Calculated properties

crystal; symmetry; case; functional; remark; result; observed
monoclinic ordered Ge0.375Si0.625; Cm; at 4 GPa; r²SCAN; -; "lattice constant a 14.31 Å; lattice constant b 3.835 Å; lattice constant c 6.632 Å; density 3.691 g/cm³; mean distance to the nearest neighbour 2.343 Å; shortest distance from Ge to its first shell of neighbours 2.352 Å"; -
trigonal ordered Mg0.25Zn0.75O; P3m1; -3.6% biaxial strain in the (0001) plane, other dimensions held; PBE+D3(BJ); -; electron effective mass 0.23 electron masses; -
sinoite (Si2N2O); -; -; GW (G0W0@PBE); -; theoretical band gap 7.08 eV; -
trigonal Ba2SbNbS6; P-3m1; -; PET-MAD-S 1.6 (machine-learned potential); -; volume 26.3 Å³ per atom; -
orthorhombic ordered Sn0.5Ge0.5O2; Cmmm; -; GGA-PBE; -; formation energy -1.58 eV per atom; -
LiBaAs; P-6m2; +2.4% biaxial strain in the (0001) plane, other dimensions held; GGA-PBEsol; without LO-TO splitting; highest zone-center phonon 326 cm⁻¹; -
FePtCo6; P4/mmm; +1.8% shear strain between [001] and [100]; EAM (force field); -; "energy relative to the unstrained cell 1.154 meV/atom; shear stress 1.786 GPa"; -
tetragonal Cs3ZnBr5; I4/mcm; -3% biaxial strain in the (001) plane; HSE06@PBE; -; theoretical band gap 4.95 eV; -
CdCl2-type NiCl2; R-3m; -; rev-vdW-DF2; -; magnetic moment 0.67 μB per atom; -
double perovskite La2CrFeO6; R-3; +1.5% uniaxial strain along [1-100]; MACE-MPA-0+D3(BJ) (machine-learned potential); -; "energy relative to the unstrained cell 1.100 meV/atom; uniaxial stress, positive in tension 3.246 GPa"; -
trigonal SnReSe4; P3m1; on the lattice of SnReS4; GGA-PBE; -; "density of states within about 0.2 eV of the Fermi level 0.577 states/eV per atom; spin polarisation near the Fermi level 67.34 %; largest spin moment on one atom 0.865 μB"; -
rhombohedral HgZnSn2O6; R3; +1.2% biaxial strain in the (0001) plane; HSE06@PBE; -; theoretical smallest direct gap 1.980 eV; -
orthorhombic GeO2; Pccn; -; r²SCAN; -; longest distance from Ge to its first shell of neighbours 1.752 Å; -
monoclinic ZrPtSe4; P2/m; at 8 GPa; r2SCAN+D3(BJ); doubtful; density of states within about 0.2 eV of the Fermi level 0.074 states/eV per atom; -
tetragonal TaCrN2; P4/mmm; +3% biaxial strain in the (001) plane; HSE; -; theoretical band gap 0.00 eV; -
cubic BaSnO3; Pm-3m; -; HSE; -; theoretical band gap 2.46 eV; band gap = 3.1 eV (perovskite)